DFT results

## (11-20)-oriented Mg<sub>3</sub>N<sub>2</sub> surface in R-3c, film thickness 8.1 Å
PBEsol+D3(BJ) results
remark: doubtful: it includes the strain energy of another functional's geometry
surface energy: 2.11 J/m²